[DFT-PBEsol] RuCo5Al6 in P4/mmm, neutral O interstitial defect, 24-atom cell: near-Fermi-level density of states (DOS, window half-width ≈ 0.4 eV) = 0.485 states/eV per atom
[DFT-PBE] Ga7As3PSb3 in P1: density = 5.114 g/cc, mean nearest-neighbour (NN) spacing = 2.499 Å, cell parameter a = 7.225 Å, unit-cell edge length b = 7.231 Å, c-axis lattice parameter = 7.236 Å, average distance d_avg from As to the 4 nearest atoms = 2.507 Å
[PET-OMAD-S (machine-learned potential)] rock-salt zirconium mononitride (110) surface, 8.1 Å film: γ_surf = 2.84 J/m^2
[HSE06@PBE] HfZrSnS6, 2D form: calculated band gap = 1.64 eV
[DFT-r2SCAN] AlB2-type titanium diboride in P6/mmm: cell parameter a = 3.028 Å, c-axis lattice parameter = 3.227 Å; vs experiment: a = 3.03 Å (hexagonal)
[DFT-PBE] Cu2OSe in P-4m2: cell parameter a = 3.252 Å, c-axis lattice parameter = 5.887 Å
[DFT (LDA)] chromium(VI) oxide (CrO3) in Ama2, N atom occupying an O lattice site (site 2 of 3), 1 in 24 (remark: doubtful): calculated largest energy gap near the Fermi level = 0.883 eV; vs experiment: undoped CrO3 (Ama2): optical gap 2.0 eV
[DFT-r2SCAN] Si2SnGe in Pmm2: calculated largest energy gap near the Fermi level = 0.426 eV, calculated HOMO-LUMO energy gap ΔE_HL = 0.426 eV
[DFT-r2SCAN] Si3Ge3N8 in R-3m: calculated band gap = 3.13 eV
[HSE06@PBE] In2AlP2As in P3m1, (11-20) surface, 6.2 Å film: calculated minimum direct band gap = 1.398 eV
[DFT-PBEsol] InAuNiSn in P3m1, (11-20) surface, 8.3 Å film: near-Fermi-level density of states (DOS, window half-width ≈ 0.2 eV) = 0.578 states/eV per atom
[DFT-r2SCAN] aluminium selenide (Al2Se3) in R3, P atom occupying a Se lattice site (site 2 of 4), 1 in 24: cell spin magnetic moment = 0.998 μB, maximum atom-resolved spin moment = 0.075 μB
[LAK] Ga2AlAsSb2 (010) surface in Imm2, 8.5 Å film: conduction band minimum below the vacuum level = 3.86 eV
[PET-MAD-S 1.6 (machine-learned potential)] Ga13C2 in R-3m: volume = 19.5 Å^3/atom
[MS2] indium metal (In) in Im-3m, (110)-oriented surface, 13.5 Å film: E_vac − E_F = 3.92 eV; vs experiment: In (tetragonal, In type, I4/mmm): work function 4.08 eV
[DFT-PBEsol] CaCuO2 in P4/mmm: cell parameter a = 3.821 Å, c-axis lattice parameter = 3.142 Å; vs experiment: a = 3.85, c = 3.16 Å (tetragonal)
[SevenNet-l3i5+D3(BJ) (machine-learned potential)] LuScO2Br2 in P4mm, Se substituting for Br (8-fold site), 1 in 8: substitution energy = 2.06 eV
[TPSS] CaMgTi4O8 in Amm2: near-Fermi-level density of states (DOS, window half-width ≈ 0.4 eV) = 0.417 states/eV per atom, spin polarization near the Fermi level = 11.58 %, maximum atom-resolved spin moment = 0.193 μB
[DFT-PBE] ordered CdSe0.5Te0.5 in P3m1: calculated band gap = 0.23 eV
[DFT-r2SCAN] CoNiGeSi (100) surface in P2_1, 13.5 Å film: E_vac − E_F = 4.84 eV
[DFT-PBE] alpha-wolfram (311) surface, 4.8 Å film: γ_surf = 3.60 J/m^2; vs experiment: W (Im-3m): mean surface energy 2.9 J/m²
[EAM (force field)] Ni2Cu3 in C2/m: compression modulus = 150 GPa
[DFT-PBEsol] Pt2Ni3 (100) surface in C2/m, 3.7 Å film: E_vac − E_F = 5.14 eV
[r2SCAN+rVV10] HfSSe in C2/m, 2D form, 3 layers: ionization potential (IP) = 6.09 eV